Q: What does DFT (r2SCAN) give for Au4 In5 Pd2 Sn3 (space group P1) (remark: doubtful: it includes the strain energy of another functional's geometry)?
A: The energy of mixing ΔE_mix (reference states: PdAu2Sn4 and PdAu2In4, both in space group C2/m) is -1.647 meV per atom.